K2TiS3 (C2/c)
functional: DFT-r2SCAN
ΔE_rxn for S(s) loss: 1.61 eV per S atom
weight loss as sulfur in the first decomposition step: 4.3 %

Cu2O3 (#167)
functional: r2SCAN+U
bulk modulus B: 204 GPa

Pd3Th (#221), temperature: 300
functional: DFT-r2SCAN
4ph scattering rate Γ_4ph normalised by the total rate for heat-carrying modes at 300 K (BTE with r2SCAN force constants): 13.6 %
κ-weighted median phonon MFP (r2SCAN, BTE, 300 K): 12.0 nm

cubic Cu2Te
functional: DFT-r2SCAN
volume: 19.1 A^3/atom

ZrSr6Se8 (#225)
functional: r2SCAN+rVV10
net magnetization: 0.00 Bohr magnetons per atom

GaFe14Ti (#65)
functional: r2SCAN+DMFT at 600 K with a fixed double counting, paramagnetic
charge gap of the paramagnetic DMFT solution: 0.0 eV
largest DMFT instantaneous local moment m_inst along the spin quantisation axis: 2.49 μ_B
largest persistent on-site moment along one axis in the paramagnetic DMFT solution: 2.09 μ_B

ZnTi3N (#63), compare: mixture
functional: RPBE
GGA-RPBE atomic volume: 14.07 A^3/atom
energy of formation E_f at the RPBE level: -0.818 eV/atom

Al6FeSi2 (#189)
functional: DFT-r2SCAN
ΔE_f: -0.02 eV/atom